DFT results

| crystal | space group | system | theory | remark | result |
|---|---|---|---|---|---|
| rhombohedral cesium silver arsenide (Cs3Ag3As2) | R-3m | - | GGA-PBEsol | - | elastic constant C33 41.17 GPa; elastic constant C44 9.06 GPa; highest zone-centre vibration of the computed cell 233.2 cm⁻¹; Poisson's ratio (Hill average) 0.335; longitudinal speed of sound in a polycrystal 2.396 km/s; transverse speed of sound in a polycrystal 1.194 km/s |
| delafossite PdCoO2 | R-3m | (11-20) facet, 4.2 Å thick film | GGA-PBEsol | - | surface energy 1.71 J/m² |
| hexagonal rhenium cobalt silicide (ReCoSi) | P-62m | - | GGA-PBEsol | - | density of states within about 0.4 eV of the Fermi level 0.849 states/eV per atom |
| Fr2WBr6 | Fm-3m | (111) surface, 18.5 Å film | GGA-PBEsol | - | work function 4.00 eV |
| MnFePd3Ni3 | P4mm | - | r2SCAN+rVV10 | - | density of states within about 0.4 eV of the Fermi level 0.558 states/eV per atom; spin polarisation near the Fermi level -46.93 %; largest spin moment on one atom 4.057 μB |
| Au4Cu | C2/m | neutral H interstitial, 30-atom cell | HSE | - | density of states within about 0.4 eV of the Fermi level 0.222 states/eV per atom |
| cubic BaF2 | Fm-3m | neutral H interstitial, 24-atom cell | MGGAC | - | net spin moment of the cell 1 μB; largest spin moment on one atom 0.378 μB |
| LaHg2 intermetallic | - | slab model of the (11-20) surface, approximately 8 Å thick, with Cd on the outermost Hg sites | GGA-PBEsol | - | density of states within about 0.2 eV of the Fermi level 0.938 states/eV per atom |
| Zn3SSe2 | I-4m2 | (100) surface, 3.9 Å film | r2SCAN+D4 | doubtful: it includes the strain energy of another functional's geometry | surface energy 0.46 J/m² |
| monoclinic Y2Pd2Cu3 intermetallic | C2/m | (110) facet, 7.7 Å thick film | PET-OMat-S (machine-learned potential) | - | surface energy 1.33 J/m² |
| MoSi2-type Au2Al | I4/mmm | Mo substituting for Al, 1 in 9 | r²SCAN | doubtful | net spin moment of the cell 1.306 μB |
| melanothallite (Cu2OCl2) | - | N_O, site fraction 1/6 | r²SCAN | - | density of states within about 0.4 eV of the Fermi level 0.633 states/eV per atom |